| formula | symmetry | theory | result |
|---|---|---|---|
| La4AsPS2 | P2/m | r2SCAN+rVV10 | Drude plasma energy ħΩ_p 4.13 eV; square root of the mean-square Fermi velocity 7.01 ×10⁵ m/s; ρλ 20.8 ×10⁻¹⁶ Ω m²; smallest principal plasma frequency 3.96 eV; largest principal value of ωp 4.32 eV; resistivity scaling figure of merit ρλ for the best axis 19.3 ×10⁻¹⁶ Ω m² |
| CsAlH4 | Pnma | r²SCAN | modulus of rigidity (G) 4.6 GPa; E 12.0 GPa; Poisson's ratio ν 0.30; D_calc 2.30 g cm⁻³; modulus of hydrostatic compression 9.8 GPa; AU 1.6 |
| SrTe2F10 | C2/c | r2SCAN+rVV10 shifted to the HSE06 gap | RI at 589 nm (vibration direction 10° from a) 1.61; index of refraction for b-polarized light (589 nm) 1.67; refractive index approximately perpendicular to (001) at a wavelength of 589 nm 1.70 |
| GaCaRbF6 | Imma | r²SCAN | electron band mass 0.57 mₑ |
| Ir4La2GeSb3 | P-4m2 | r²SCAN | per-atom electron population of the occupied Sb(5p) states 3.2; band center ε_5p − EF of occupied Sb states -4.44 eV |
| Ba6SbS2Cl3 | C2/m | r2SCAN+rVV10 | ρλ along the worst axis 37.6 ×10⁻¹⁶ Ω m² |
| C13H14N2 | P-1 | r2SCAN+rVV10 | electron band mass 3.20 mₑ |
| Al2La3 | Immm | r²SCAN | closest Al–Al contact distance 2.67 Å; closest La–La contact distance 3.11 Å; nearest-neighbour bond length d(La–Al) 3.26 Å |
| Ba5Se4S | Immm | r2SCAN+rVV10 | compression modulus 42 GPa |
| Ca2N (dicalcium nitride) | Fd-3m | r²SCAN | imaginary part of the interband dielectric function at 3 eV 2.8; imaginary part of the interband dielectric function at 5 eV 2.9 |
| ScCuNaTe3 | P21/m | r2SCAN+rVV10 | DOS at the Fermi level (SOC included) 0.34 per eV per atom |
| TiMn2Tl2S6 | C2/m | r²SCAN | Tl 6s contribution to N(EF) in states per eV per Tl atom 0.048; Tl 6p contribution to N(EF) in states per eV per Tl atom 0.13; Mn 3d contribution to N(EF) in states per eV per Mn atom 0.64; Ti 3d contribution to N(EF) in states per eV per Ti atom 0.54; S 3p contribution to N(EF) in states per eV per S atom 0.41 |